Relaxed structures from a DFT study of the reaction Si-O + CH3OH → Si-OCH3 + H-O of one molecule with one Si-O bond in amorphous Si2N2O

They can include metastable forms, forms that only their symmetry keeps from distorting, and reference structures, such as a clean host or a free molecule. Many lattices were held, and may come from another functional. Learned potentials proposed many of the starting structures, and made any amorphous part.

A cell of the film with the gas or its products, at a minimum along the reaction's path (1 C, 4 H, 44 N, 23 O and 44 Si atoms), relaxed in r2SCAN+rVV10:
116
Lattice="10.8818 0.0427 0.0285 0.0427 10.5321 -0.1121 0.0285 -0.1121 10.9284" pbc="T T T"
Si 1.648 7.948 -0.051
Si 2.862 0.188 0.04
Si 0.775 2.474 0.217
N 9.257 5.309 0.213
Si 8.921 3.585 0.483
Si 7.172 0.125 0.563
Si 2.278 5.114 0.658
Si 5.221 6.11 0.714
N 4.744 7.71 1.246
N 3.926 5.125 1.337
N 6.879 6.479 1.254
N 9.378 7.911 1.448
O 6.793 9.452 1.407
O 7.158 1.438 1.483
Si 8.578 6.311 1.48
N 3.5 0.021 1.59
N 1.915 8.036 1.639
Si 3.488 8.772 1.735
N 0.892 2.451 1.847
Si 6.308 7.983 1.882
O 1.338 5.44 1.951
N 8.989 3.011 2.179
Si 1.498 6.835 2.763
O 0.081 9.724 2.817
Si 7.746 2.017 2.87
Si 10.586 2.855 2.925
O 8.812 5.779 3.04
Si 10.058 8.432 2.989
Si 3.819 5.284 3.082
Si 3.451 0.254 3.306
N 3.826 9.135 3.418
N 6.644 7.996 3.545
N 5.386 5.437 3.718
N 2.908 6.624 3.689
N 0.066 7.086 3.66
N 2.964 4.013 3.78
N 7.276 0.522 3.874
O 1.994 0.634 3.852
O 10.388 1.592 4.033
N 6.784 2.908 3.986
N 10.86 4.228 4.007
Si 0.463 0.238 4.111
O 8.985 8.893 4.105
N 4.417 1.358 4.222
Si 10.004 5.717 4.19
Si 7.463 9.394 4.165
Si 3.549 7.923 4.548
Si 6.124 6.737 4.633
Si 6.091 1.478 4.669
Si 6.106 4.27 4.745
Si 3.588 2.789 4.787
Si 1.489 4.177 4.775
N 4.908 7.474 5.543
N 2.084 2.794 5.593
N 6.955 5.52 5.582
N 0.437 10.099 5.621
O 6.899 9.332 5.672
N 4.937 3.421 5.764
O 1.257 5.404 5.877
N 9.578 5.87 5.95
N 2.775 8.469 5.952
O 9.058 1.009 6.322
N 6.379 1.345 6.545
O 8.198 3.471 6.45
H 3.162 4.642 6.546
Si 1.355 9.008 6.61
Si 8.205 5.111 6.673
Si 4.227 8.309 6.839
Si 10.504 0.584 6.914
Si 0.131 6.117 6.867
Si 8.022 2.009 7.033
H 4.341 5.825 6.991
O 0.447 7.714 7.01
Si 6.453 10.142 6.965
Si 1.96 2.474 7.219
Si 5.071 2.515 7.216
N 4.828 9.827 7.323
O 0.519 1.775 7.355
C 3.601 5.137 7.382
N 3.542 1.729 7.486
O 6.587 7.232 7.871
N 2.004 9.867 8.033
H 4.053 4.451 8.095
O 2.55 5.839 8.06
N 7.655 9.687 8.083
Si 3.512 0.177 8.232
O 1.731 3.697 8.163
N 10.304 10.385 8.343
O 4.087 7.61 8.353
N 8.042 5.138 8.45
H 2.954 6.659 8.451
N 5.872 3.135 8.609
N 10.79 5.578 8.556
N 8.159 1.695 8.688
Si 7.513 8.205 8.858
Si 8.724 0.123 9.063
Si 5.455 7.162 9.091
Si 1.422 4.92 9.221
Si 0.794 10.115 9.304
Si 6.694 4.516 9.384
Si 9.323 5.814 9.457
N 8.852 7.5 9.629
Si 6.834 2.134 9.678
O 3.903 0.493 9.775
N 5.491 5.681 9.917
O 6.218 8.343 9.923
O 6.333 0.713 10.277
N 0.338 8.723 10.288
N 1.96 6.237 10.4
N 1.379 0.8 10.484
O 2.88 8.942 10.534
O 10.098 2.618 10.609
N 7.338 3.453 10.649
N 1.643 3.807 10.592
N 8.716 10.075 10.597
Si 9.596 8.558 10.812

A cell of the film with the gas or its products, at a minimum along the reaction's path (1 C, 4 H, 44 N, 23 O and 44 Si atoms), relaxed in r2SCAN+rVV10:
116
Lattice="10.8818 0.0427 0.0285 0.0427 10.5321 -0.1121 0.0285 -0.1121 10.9284" pbc="T T T"
Si 1.569 7.878 -0.067
Si 2.809 0.262 0.053
Si 0.676 2.412 0.231
N 9.218 5.274 0.2
Si 8.859 3.551 0.507
Si 7.153 0.069 0.557
Si 2.257 5.042 0.617
Si 5.199 6.044 0.753
N 4.707 7.671 1.208
N 3.874 5.057 1.327
N 6.85 6.437 1.284
N 9.363 7.88 1.434
O 7.23 1.388 1.47
Si 8.545 6.282 1.483
O 6.756 9.453 1.457
N 3.497 0.122 1.563
N 1.849 7.926 1.606
Si 3.408 8.796 1.573
N 0.85 2.416 1.85
O 1.269 5.38 1.866
Si 6.264 7.964 1.86
N 8.96 3.017 2.208
Si 1.445 6.747 2.733
Si 7.737 1.973 2.886
Si 10.56 2.847 2.936
O 0.103 9.682 2.873
O 8.792 5.731 3.033
Si 10.05 8.403 2.988
Si 3.773 5.221 3.081
Si 3.416 0.248 3.268
N 3.769 9.12 3.259
N 6.66 7.955 3.502
N 5.351 5.369 3.683
N 2.853 6.562 3.653
N 10.915 7.076 3.677
O 1.97 0.656 3.84
N 2.934 3.951 3.8
N 7.257 0.487 3.893
O 10.344 1.581 4.023
N 6.754 2.86 3.987
N 10.869 4.21 4.027
Si 0.446 0.251 4.138
O 8.978 8.868 4.102
N 4.385 1.301 4.244
Si 9.974 5.678 4.185
Si 7.444 9.349 4.152
Si 3.484 7.948 4.4
Si 6.076 6.71 4.556
Si 6.057 1.433 4.684
Si 6.081 4.228 4.739
Si 3.56 2.729 4.818
Si 1.491 4.161 4.822
N 4.85 7.518 5.352
N 6.924 5.523 5.535
N 2.069 2.783 5.662
N 2.694 8.612 5.744
O 6.879 9.255 5.659
N 0.431 10.226 5.686
N 4.931 3.345 5.775
O 1.275 5.392 5.926
N 9.548 5.814 5.947
H 3.594 5.134 6.223
O 9.143 1.166 6.369
O 8.009 3.453 6.469
N 6.331 1.242 6.571
Si 1.314 9.017 6.558
Si 8.142 5.089 6.655
Si 4.051 8.118 6.692
Si 0.104 6.101 6.842
H 5.146 5.667 6.893
Si 10.573 0.743 7.003
O 0.419 7.699 6.962
Si 6.371 10.007 6.962
Si 7.953 1.977 7.058
C 4.091 5.526 7.1
Si 5.06 2.458 7.238
Si 2.055 2.586 7.313
N 4.745 9.598 7.341
O 3.464 6.755 7.442
N 3.542 1.665 7.524
O 0.603 1.915 7.589
H 3.976 4.845 7.936
O 6.427 7.255 7.962
N 7.642 9.638 8.049
N 1.972 9.774 8.04
O 2.077 4.004 8.096
Si 3.484 0.057 8.213
N 7.996 5.121 8.435
N 10.291 10.439 8.354
N 10.763 5.494 8.521
N 5.826 3.1 8.631
N 8.094 1.655 8.708
Si 7.538 8.158 8.83
Si 8.69 0.093 9.048
H 3.371 7.238 9.097
Si 1.306 4.838 9.274
Si 0.763 10.078 9.297
Si 6.663 4.478 9.395
Si 9.284 5.766 9.441
Si 5.493 7.205 9.354
O 4.07 7.867 9.354
N 8.899 7.45 9.558
Si 6.778 2.092 9.705
O 3.856 0.401 9.754
N 5.524 5.631 9.98
O 6.457 8.313 10.074
N 0.299 8.673 10.247
O 6.28 0.669 10.306
N 1.989 6.168 10.263
N 1.321 0.79 10.464
O 10.014 2.562 10.625
N 1.534 3.735 10.575
N 8.694 10.024 10.575
N 7.296 3.412 10.663
Si 9.563 8.512 10.788
O 2.738 9 10.756

A cell of the film after the reaction (1 C, 4 H, 44 N, 23 O and 44 Si atoms), relaxed in r2SCAN+rVV10:
116
Lattice="10.8818 0.0427 0.0285 0.0427 10.5321 -0.1121 0.0285 -0.1121 10.9284" pbc="T T T"
Si 0.659 2.406 0.236
N 9.181 5.32 0.18
Si 7.129 0.164 0.53
Si 8.835 3.594 0.475
Si 2.232 5.066 0.587
Si 5.168 6.138 0.655
N 6.819 6.509 1.207
N 3.856 5.128 1.271
N 4.662 7.713 1.264
O 6.697 9.479 1.316
Si 8.511 6.339 1.448
N 9.332 7.937 1.419
N 3.451 10.527 1.424
O 7.133 1.464 1.459
N 1.841 7.972 1.523
Si 3.386 8.75 1.738
O 1.252 5.424 1.842
Si 6.25 8.015 1.823
N 0.811 2.416 1.854
N 8.926 3.05 2.182
Si 1.42 6.802 2.687
O 0.109 9.719 2.811
Si 7.688 2.039 2.861
Si 10.519 2.872 2.929
Si 3.756 5.288 3.025
O 8.749 5.792 3.001
Si 10.033 8.455 2.952
Si 3.344 0.294 3.259
N 3.587 9.166 3.406
N 6.652 8.032 3.465
N 5.326 5.443 3.639
N 2.828 6.621 3.613
N 10.892 7.125 3.638
N 2.897 4.028 3.749
N 7.216 0.537 3.842
O 1.918 0.764 3.81
O 10.3 1.599 4.023
N 6.705 2.918 3.964
N 10.819 4.256 3.994
Si 0.416 0.273 4.098
O 8.981 8.956 4.065
Si 7.443 9.413 4.137
N 4.344 1.373 4.182
Si 9.931 5.731 4.157
Si 6.068 6.768 4.531
Si 3.438 7.922 4.518
Si 6.022 1.48 4.639
Si 6.031 4.296 4.704
Si 3.521 2.811 4.768
Si 1.446 4.233 4.778
N 4.881 7.609 5.341
N 6.896 5.559 5.49
N 2.032 2.858 5.609
N 0.452 10.163 5.627
N 4.863 3.451 5.742
O 6.946 9.335 5.661
O 1.193 5.453 5.896
N 9.491 5.878 5.914
N 2.679 8.262 6.001
O 9.082 1.104 6.317
O 8.066 3.503 6.426
N 6.312 1.334 6.51
H 3.327 5.043 6.549
Si 8.09 5.149 6.631
Si 1.298 8.975 6.597
Si 4.193 8.071 6.829
Si 10.521 0.669 6.929
Si 10.9 6.18 6.867
Si 6.365 10.104 6.926
Si 7.959 2.027 7.001
O 0.313 7.734 7.025
Si 5.023 2.534 7.183
Si 1.955 2.585 7.242
N 4.726 9.739 7.197
O 4.731 6.229 7.39
N 3.491 1.754 7.485
O 0.536 1.854 7.464
C 3.585 5.432 7.521
O 6.63 7.348 7.758
H 2.758 6.036 7.894
N 1.937 9.862 7.994
Si 3.462 0.144 8.126
O 1.784 3.942 8.074
N 7.532 9.75 8.125
H 3.81 4.648 8.239
N 10.245 10.424 8.316
N 7.93 5.163 8.417
N 10.66 5.562 8.53
N 5.804 3.133 8.581
O 3.902 7.834 8.607
N 8.109 1.733 8.659
Si 5.37 6.987 8.849
Si 7.39 8.252 8.885
Si 8.66 0.156 9.029
Si 1.168 4.829 9.291
H 3.542 8.468 9.331
Si 0.728 10.102 9.26
Si 6.611 4.505 9.367
Si 9.182 5.85 9.433
Si 6.773 2.143 9.642
N 8.761 7.532 9.616
O 3.843 0.408 9.696
N 5.43 5.636 9.901
O 6.071 8.189 9.862
N 1.916 6.156 10.235
N 0.27 8.691 10.219
O 6.262 0.74 10.266
O 2.79 8.909 10.438
N 1.309 0.77 10.466
O 9.997 2.584 10.618
N 7.27 3.452 10.628
N 1.504 3.733 10.582
N 8.675 10.107 10.571
Si 1.589 7.764 10.774
Si 9.527 8.575 10.778
Si 2.83 0.067 10.911
